Crystal; Case; Functional; Remark; Result
the reaction HCl* → Cl* + H* on Ir(111) precovered with 5.8 CO per nm²; 1.03 nm² cell; harmonic transition-state theory on rev-vdW-DF2; this method missed its lab check on clean surfaces' barriers; "log10 of the forward rate constant in s⁻¹ at 200 °C 11.4; log10 of the forward rate constant in s⁻¹ at 300 °C 11.3; log10 of the forward rate constant in s⁻¹ at 400 °C 11.3; base-10 logarithm of the per-site reverse rate constant in s⁻¹ at 300 °C and unit coverages 4.9"
non-crystalline In–Ga–Zn oxide with [In]:[Ga]:[Zn] = 5:1:3; "Zn atom (neighbours O at 1.92, 1.95 and 1.98 Å; H at 1.74 Å; nearest metal In at 3.21 Å; 1.74 Å from the defect) at an O vacancy holding two H (charge 0; as two H on metals; the missing O was bonded to 3 In and 1 Zn; nearest metals In at 2.0 Å, In at 2.5 Å, Zn at 2.5 Å, In at 2.7 Å and In at 2.8 Å)"; LAK ΔSCF on r2SCAN geometries; "not checked against measurements; a learned potential made the glass; includes a lasting rearrangement of the glass"; Zn 2p binding energy relative to the average for zinc in the defect-free film -0.09 eV
antipolar o-HfO2 (010) film (Pbca, freestanding, 5 cation layers thick); clean slab, indexed to a 10.0 × 5.2 × 5.0 Å bulk cell; r2SCAN+rVV10; not checked against measurements; "average bond length in cation layer 1 from the surface (averaged over both surfaces) 2.046 angstrom; average bond length in cation layer 2 from the surface (averaged over both surfaces) 2.124 angstrom; average bond length in cation layer 3 from the surface (averaged over both surfaces) 2.131 angstrom"
amorphous InGaZnO4; "O atom (bonded to 1 In and 2 Ga; 3.62 Å from the defect) at interstitial H (charge -1; as H on metal; nearest metals Ga at 1.6 Å, Zn at 2.9 Å, Ga at 3.2 Å, In at 3.2 Å and Ga at 3.3 Å)"; DFT-r2SCAN; "such values missed their lab check; a learned potential made the glass; usually not the lowest form at this charge"; "¹⁷O QCC (C_Q) 4.78 MHz; EFG tensor asymmetry 0.16"
a-Al2O3 slab with 7.2 surface OH per nm²; "reaction [C2H2N3]* + Mo(CO)6 → [C2H2N3]Mo(CO)5* + CO at a full inhibitor layer of 1,2,4-triazole (bound by triazole + OH* → C2H2N3* + H2O; 2.7 per nm²), less one molecule per cell,, simulation cell cross-section 1.11 nm²"; HSE06-D3(BJ)//r2SCAN+rVV10; "not checked against measurements; an unconfirmed saddle; one patch of a glass that a learned potential made; the slab has a lower form"; "apparent activation energy relative to the separated reactants 0.81 eV; Ea from the adsorbed state 1.48 eV"
unimolecular decomposition of TaO(OH)(g) to Ta(OH)(g) and O(g); -; B2GP-PLYP-D3(BJ)//ωB97X-D3(BJ); "not checked against measurements; spin-contaminated"; D_0 8.32 eV
Si; O interstitial neighboring a substitutional Zn dopant (O_i–Zn_Si), ground-state structure at each charge state q; DD-r2SCAN; -; "relaxation volume in charge state -1 with the Fermi level at the valence band maximum 12.5 Å³; V_rel (q = -1, EF = CBM) 15.3 Å³; biaxial strain coefficient of the defect formation energy ((001) plane, tensile positive), lowest value over all orientations, charge state -1, Fermi energy at the valence-band edge -122 meV/%; maximum dE_f/dε over defect orientations for biaxial tensile strain in the (001) plane, q = -1, EF at the VBM -51 meV/%; strain derivative of the defect formation energy for uniaxial stress along [110] (tensile strain positive), charge state -1, EF at the VBM, minimum over defect orientations -116 meV/%; maximum strain derivative of the defect formation energy over orientations, uniaxial tension along [110], charge state -1, Fermi level at the VBM 2 meV/%"
layered hexagonal AlN doped with 25 cat% Sc, held flat; no applied stress, one SQS realization with cell contents Al36Sc12N48; DFT (LDA); not checked against measurements; E − Ewz 66.4 meV per formula unit